r²SCAN with HSE06 band edges predicts that C(O) in δ-strontium metasilicate (2i site at (0.44, 0.69, 0.86)) has a N_unpaired (q = -2) of 0.00.

DFT (r2SCAN) predicts that the (111) surface of CrSi (P213) (ending in Cr over 3 Si) has a WF of 4.08 eV. In the lab, CrSi (P213) shows a work function of 3.47 eV (298 K).

RPA+ on HSE06's orbitals gives interstitial N diffusion in silicon carbide (3C, 1+ charge state, unpaired electrons: 2) (remark: If the spin changes on the way, to 0 unpaired electrons, the barrier in r2SCAN could be as low as 1.42 eV; If the spin changes on the way, to 0 unpaired electrons, the barrier in HSE06 could be as low as 1.19 eV; this method missed its lab check) a migration barrier in all three dimensions of 2.71 eV.

r²SCAN with HSE06 band edges predicts that N(O) in triclinic SrBi₆O₄(PO₄)₄ (P1̄, no. 2) (2i site at (0.32, 0.91, 0.9)) (remark: further charges may be stable) has a N_unpaired (q = +3) of 2 and a N_unpaired (q = -1) of 0.00.

hybrid DFT (HSE06) gives a random alloy of Cd0.486Zn0.514Te (F-43m) a calculated band gap in the presence of spin-orbit coupling of 1.62 eV and a calculated band-gap bowing of 0.27 eV.

DFT (r2SCAN) predicts that the (110) surface of VPt8 (I4/mmm) (ending in 3 Pt over VPt2) has a Pt surface-atom displacement along the outward normal, referenced to the slab center of -0.06 Å.

r²SCAN+U predicts that a random solid solution of Sr₀.₈₇₅Ca₀.₁₂₅V₃O₇ (Pnma, no. 62) has a mixing enthalpy of 1.1 meV/atom, an Ω (regular solution model) of 0.116 eV per shared site, a net spin magnetic moment per atom of 0.00 μ_B/atom, a crystallographic density Dx of 3.84 g/cm3 and a (V − V_Vegard)/V_Vegard of -0.3 %.

r²SCAN with HSE06 band edges predicts that Luᵢ in orthorhombic Lu₂ZrO₅ (Cmcm, no. 63) has a N_unpaired (q = +3) of 0.00, a N_unpaired (q = +1) of 0.00, a N_unpaired (q = 0) of 1 and a N_unpaired (q = -1) of 2.

DFT (r2SCAN) gives the (101) surface of Cu3Al (I4/mmm) (ending in half a plane of Cu over Cu and Al) a WF of 4.31 eV.

hybrid DFT (HSE06) predicts that a (110)-oriented tetragonal CsAgO surface (I4/mmm, no. 139) (top layer 2 Cs, then AgO₂, from the bulk band edges) has an ionization potential (IP) of 3.70 eV.

hybrid DFT (HSE06) gives a (011)-oriented Ag₂MgInF₇ weberite surface (top layer a half-occupied layer of F, then F, from the bulk band edges) an ionization potential (IP) of 8.77 eV.

DFT (r2SCAN) predicts that a (100)-oriented orthorhombic Sc₆RuZn₅ surface (Cmmm, no. 65) (top layer Sc₆RuZn₅, then Sc₆RuZn₅) has a surface energy of 1.46 J m-2.